Calculated properties

| Compound | Symmetry | System | Functional | Remark | Result |
|---|---|---|---|---|---|
| TaRuIrCo | Pmmm | - | LAK | - | DOS within ~0.2 eV of E_F 0.740 states/eV per atom; average v_F 4.079 10⁵ m/s |
| Zr2S2SeTe | P3m1 | +1% (0001) biaxial strain | rVV10 | - | lowest zone-center optical phonon frequency (negative if imaginary) 25.99 cm-1 |
| InGaSSe | C2/m | - | rVV10 | without LO-TO splitting | highest optical phonon frequency at Γ 286 cm-1 |
| K2TiRuC6 | Fm-3m | - | PBEsol | - | cell volume per atom 14 Å³ per atom |
| Mg3NiO4 | Pm-3m | +1.5% strain applied along the [110] axis | r²SCAN+rVV10 | - | net magnetic moment μ 0.0 μB per atom |
| NaKSeO4 | I-4 | - | LDA | doubtful: it includes the strain energy of another functional's geometry | enthalpy of formation -1.5 eV/atom |
| RbCaH2F | P4/mmm | +1.6% [100] uniaxial strain, lateral dimensions fixed | HSE06 | - | calculated energy band gap 4.3 eV |
| CdHg2ZnTeS3 | Amm2 | - | vdW-DF3-opt2 | doubtful: it includes the strain energy of another functional's geometry | enthalpy of formation -0.4 eV/atom |
| CaSeO4 | I41/amd | - | PET-OMAD-S (machine-learned potential) | - | Voigt–Reuss–Hill shear modulus 30.50 GPa; VRH Young's modulus 80.05 GPa; C11 124.0 GPa; C12 20.52 GPa; C13 47.34 GPa; C33 185.3 GPa |
| V5Ru | Cmmm | biaxially strained by +1.5% in the (100) plane, cell otherwise fixed | PBEsol | - | lowest zone-center optical phonon frequency (negative if imaginary) 204.2 cm-1 |
| ordered Sr0.75Ca0.25S | P4/mmm | - | PBEsol | - | enthalpy of formation -2.2 eV/atom |
| Cu2ZnI4 | P-42m | - | MS-B86bl | - | harmonic average of the effective mass of holes over crystal directions 0.683 m_e |
| Sb2Te2SeS | P-1 | - | PBEsol | - | enthalpy of formation -0.1 eV/atom |
| InGa2Al2N5 | R3m | - | TM | - | cell volume per atom 12 Å³ per atom |
| KInO2 | P63/mmc | +1% biaxial strain in the (11-20) plane | MACE-MPA-0 (machine-learned potential) | - | ΔE vs. the undeformed cell 1.453 meV/atom; average in-plane stress (tensile positive) 1.521 GPa |
| CaMg2AsP | P3m1 | superlattice, 3/3 stacking | PBEsol | - | cell volume per atom 22 Å³ per atom |